Calculated properties

r²SCAN-D4//ωB97X-D3(BJ) predicts that the exit-channel complex of the gas-phase IrCl3 + SiHCl3 → Ir(SiCl3)Cl2 + HCl silylation (triplet) (remark: not checked against measurements; strong spin-orbit coupling is left out) has an enthalpy at 298 K relative to the separated reactants of -103.0 kJ/mol.